Q: What does HSE06 with spin-orbit coupling give for LiSi2P3 (space group #36) (donors: 10, acceptors: 10, bias: 0.3)?
A: The calculated offset of the lowest direct gap above the band gap is 0.22 eV and the n-region electron density-of-states mass mde is 1.19 m_e.

Q: What does HSE06 with spin-orbit coupling give for AcN (space group P63mc) (donors: 5, acceptors: 5, bias: 0.97)?
A: The calculated offset of the lowest direct gap above the band gap is 0.67 eV and the n-region electron density-of-states mass mde is 0.27 m_e.

Q: What does HSE06 with spin-orbit coupling give for Ag3Mg2SbO6 (space group #167) (plane: (0 0 1), donors: 10, acceptors: 10, bias: 0.3, permittivity: 2)?
A: The calculated offset of the lowest direct gap above the band gap is 0.00 eV and the n-region electron density-of-states mass mde is 0.49 m_e.

Q: What does HSE06 with spin-orbit coupling give for Ag3Zn2SbO6 (space group #167) (plane: (0 0 1), donors: 10, acceptors: 10, bias: 0.3, permittivity: 2.01)?
A: The calculated offset of the lowest direct gap above the band gap is 0.03 eV and the n-region electron density-of-states mass mde is 0.39 m_e.

Q: What does HSE06's form (at 32% exact exchange) with spin-orbit coupling give for ordered Mg0.5Zn0.5S (space group #115) (donors: 5, acceptors: 5, bias: 0.3, share: 32)?
A: The calculated offset of the lowest direct gap above the band gap is 0.00 eV and the n-region electron density-of-states mass mde is 0.25 m_e.